Calculated properties

[HSE06 ΔSCF] Si3N4/Si(111) interface, N atom (bonded to 1 H at 1.01 Å and 2 Si at 1.67 to 1.72 Å; 5.7 Å from the defect's centre; 1.5 Å into the amorphous Si3N4 from the interface) at an N vacancy (charge 0; spin moment 1 μB; 1.2 Å into the amorphous Si3N4 from the interface) in a stack (remark: atoms' shifts narrowly missed their lab check; one small model of the interface; the mean of any spin-split line): core-level N 1s binding-energy shift (relative to the mean line inside the amorphous Si3N4 without the defect) = 0.09 eV
[r²SCAN on r²SCAN+rVV10 geometries] GeSe2 in non-crystalline form, reaction Ge-Se + NH3 → Ge-NH2 + H-Se of one molecule with one Ge-Se bond, averaged over 3 representative bonds (remark: barely checked against measurements; a learned potential made the glass; probably about 0.2 eV too low, to judge by coupled cluster on molecules; a higher saddle may lie on the way; at some sites a higher saddle may lie on the way): transition-state energy (relative to the free gas and the empty glass) = 1.43 eV, activation barrier (from the molecule's lowest state beside the bond) = 1.30 eV
[hybrid DFT (HSE06)] non-crystalline In–Ga–Zn oxide with [In]:[Ga]:[Zn] = 1:1:2, interstitial H (charge 0; as H on metal; nearest metals Zn at 1.7 Å, In at 1.8 Å, Zn at 2.7 Å, Ga at 3.3 Å and In at 3.4 Å) (remark: not checked against measurements; a learned potential made the glass; the structure isn't a minimum in HSE06): energy relative to the mean of the two neighbouring charge states (positive if this form is never stable, counting only the hydride at -1) = 2.35 eV
[BEEF-vdW on rescaled rev-vdW-DF2 geometries] outward migration of O at the C54-phase TiSi2(131) surface with mixed Si/Ti termination, Miller indices for a < b < c, oxygen at 1.4 atoms/nm², subsurface-to-surface, from the lowest-energy site 0–2.15 Å deep to the lowest-energy surface site (remark: not checked against measurements; run without spin, though it may be magnetic): overall barrier (without zero-point energy) = 0.09 eV
[transition-state theory on r²SCAN+rVV10] one adsorbed indium atom at a step with a triangular microfacet (B type) on the (111) surface of aluminum (remark: this method missed its lab check on barriers): rate per path of descending the step by a hop (25 °C) = 2e+09 s⁻¹, rate per path of descending the step by a hop (100 °C) = 6.2e+09 s⁻¹, rate per path of descending the step by a hop (250 °C) = 2.3e+10 s⁻¹
[HISS] S-for-N substitution at a threefold N bonded to three Ga, close to the Al2SiO5-on-GaN(0001) interface, distance from interface 2 1.2 Å, within GaN, (000-1) N-face in contact with Al2SiO5 (remark: one site in one model; shallow levels aren't counted): stable charge across the gap of GaN = 0.00 e
[r²SCAN+rVV10//rev-vdW-DF2] the reaction HCOOH* → COOH* + H* on Rh(111) precovered with 9.9 F per nm², 1.01 nm² cell (remark: the same calculation in rev-vdW-DF2 missed its lab check on clean surfaces' barriers; the barrier may be too high, as the path starts above the reactants' lowest state; the slab's lower magnetic state isn't used): activation barrier from the adsorbed reactant = 1.07 eV, reverse activation barrier from the separately adsorbed products = 0.81 eV
[DFT (r2SCAN)] non-crystalline In–Ga–Zn oxide with [In]:[Ga]:[Zn] = 1:3:6, O atom (bonded to 1 In, 1 Ga and 2 Zn; to 1 Ga and 2 Zn without the defect; 3.55 Å from the defect) at interstitial H (charge -1; as a hydroxyl; nearest metals Zn at 2.5 Å, Ga at 2.5 Å, Zn at 2.5 Å, Ga at 2.7 Å and Zn at 3.0 Å) (remark: such values missed their lab check; a learned potential made the glass; metals trap two of the electrons, and in HSE06 such forms are almost never as stable as charge +1; includes a lasting rearrangement of the glass): quadrupole coupling C_Q of ¹⁷O = -2.38 MHz, field-gradient asymmetry η = 0.81
[harmonic transition-state theory on RPBE//rev-vdW-DF2] reaction Ru(EtCp)(dmpd)* → Ru(CH3C(CH)CHC(CH2)CH3)(EtCp)* + H* on Ru(0001) precovered with 7.5 CO per nm², 1.59 nm² cell, dmpd: 2,4-dimethylpentadienyl (remark: may be too fast, as any rise to the separated fragments isn't counted; the reactant is unbound in this method, so this means little): log10 of the forward rate constant in s⁻¹ (200 °C) = 7.3, log10 of the forward rate constant in s⁻¹ (300 °C) = 8.3, log10 of the forward rate constant in s⁻¹ (400 °C) = 9.1
[HSE06 ΔSCF on r²SCAN geometries] ordered Hf0.5Zr0.5O2 (space group Pc), substitutional lanthanum impurity at the zirconium site next to a substitutional carbon impurity at the oxygen site (La_Zr–C_O), polar orthorhombic phase, Hf and Zr in alternate (001) planes, charge -1, on the O site with 2 Hf at 2.13 to 2.25 Å and 2 Zr at 2.13 to 2.26 Å, atom: O with 1 Hf at 2.02 Å, 1 Zr at 2.06 Å and 1 La at 2.29 Å, 2.3 Å from the defect (remark: such values missed their lab check): core-level O 1s binding-energy shift (relative to the same site in the perfect crystal) = -0.55 eV, core-level O 1s binding-energy shift (relative to the mean over O's sites in the perfect crystal) = -0.78 eV
[DFT (r2SCAN)] tetragonal titanium dioxide (space group P42/mnm), brittle cleavage parallel to the (101) crystallographic plane, tetragonal rutile structure, split between adjacent oxygen planes spaced 0.97 Å apart (remark: not checked against measurements; may depend on the slab's thickness): relaxed work of separation (both faces together, in the 1×1 cell) = 2.52 J/m²
[DFT (r2SCAN)] amorphous In-Ga mixed oxide with a molar In-to-Ga ratio of 1:2, Ga atom (bonded to 5 O; 3.22 Å from the defect) at interstitial H (charge -1; as H on metal; nearest metals Ga at 1.6 Å, Ga at 1.8 Å, Ga at 2.9 Å, Ga at 3.1 Å and In at 3.2 Å) (remark: not checked against measurements; a learned potential made the glass; usually not the lowest form at this charge; includes a lasting rearrangement of the glass; without the cell's charged background, about 0.2 eV higher per unit of positive charge; with the core hole its sign may differ): initial-state Ga 1s binding-energy shift (relative to its element's mean in the defect-free film) = -0.65 eV, initial-state Ga 1s binding-energy shift (relative to the same atom without the defect) = -0.19 eV
[optB88-vdW//rev-vdW-DF2] reaction NiCp(NO)* → Ni(cyclo[CCHCHCHCH])(NO)* + H* on Si-terminated NiSi2(111) precovered with 5.2 I per nm², A = 1.15 nm² (remark: the same calculation in rev-vdW-DF2 missed its lab check on clean surfaces' barriers; it binds differently on the clean surface): energy of the transition state less that on the clean surface, both relative to the gas = 0.91 eV
[r²SCAN on r²SCAN+rVV10 geometries] p(2×1)-O/W(110) (0.5 ML, threefold hollow), surface O atom (bonded to 3 W, and to Mo of the adsorbate; 0.1 Å above the adsorbate-free surface's top heavy atom) beside the adsorbed product of the step MoO2Cl2 → MoO2Cl* + Cl*, adsorbate coverage of 0.88 per nm² (remark: the product may have lower forms): Bader charge of O (ground state) = -1.18 e, Bader charge of O (with the core hole, counting its charge) = -0.79 e
[r²SCAN on HSE06 geometries] ZrSiO4 (space group I41/amd), vacancy of O next to a vacancy of O, charge +1, spin 1/2, about C2v symmetry, nucleus: O with 1 Si at 1.65 Å and 2 Zr at 2.15 to 2.29 Å, 1.65 Å from the atom with the most spin, mean of 2 alike: quadrupole coupling eQVzz/h of ¹⁷O = -2.42 MHz, net spin on the atom (in its Voronoi cell) = 0.029 electrons
[r²SCAN with HSE06 band edges] cubic ordered Mg0.25Zn0.75Se (space group P-43m), substitutional boron impurity at the selenium site (B_Se), alloy with an ordered atomic arrangement (remark: may be too deep; the host's gap may be too narrow): transition level above valence band (-1/-2) = 2.09 eV, transition level below conduction band (-1/-2) = 0.55 eV